Simulation summary

Crystal & Space group & System & Theory & Mean density of states in a window of roughly ±0.4 eV centred on E$_F$ [states/eV per atom] \\
\hline
Mg$_2$Rh$_9$Zn & #123 & copper substituting for rhodium (Cu$_{\mathrm{Rh}}$) (site 1 of 4), 1 of 36 replaced & HSE06 & 0.650 \\
Pd2TeSeI4 & Pm & - & LDA & 0.291 \\
Sc$_4$Zn$_3$Al & #166 & neutral scandium vacancy (V$_{\mathrm{Sc}}$) (14-fold site), 32-atom supercell & r2SCAN & 0.692 \\
Hf$_3$ZrN & #221 & neutral hafnium vacancy (V$_{\mathrm{Hf}}$), 35-atom supercell & PBEsol & 0.905 \\
Au$_3$Ag$_3$Ga & #176 & lead substituting for gallium (Pb$_{\mathrm{Ga}}$), 1 of 4 replaced & r2SCAN & 0.275 \\
PdNi$_4$In & #216 & gallium substituting for indium (Ga$_{\mathrm{In}}$), 1 of 4 replaced & MS-B86bl & 1.052 \\
Ba$_2$Sr$_7$ & #164 & neutral barium vacancy (V$_{\mathrm{Ba}}$), 36-atom supercell & r2SCAN+rVV10 & 1.444 \\
HfZr$_2$ & #191 & neutral zirconium vacancy (V$_{\mathrm{Zr}}$), 36-atom supercell & HSE06 & 0.720 \\
Hf2S3 & R-3 & - & HSE06 & 0.292 \\
Ta$_3$NbC & #2 & neutral tantalum vacancy (V$_{\mathrm{Ta}}$) (site 2 of 3), 30-atom supercell & HSE06 & 0.576 \\
Ti3TaN & Pm-3m & neutral Ti vacancy, 40-atom cell & WC & 0.787 \\
NbRhSi & #62 & platinum substituting for rhodium (Pt$_{\mathrm{Rh}}$), 1 of 8 replaced & PBEsol & 0.420 \\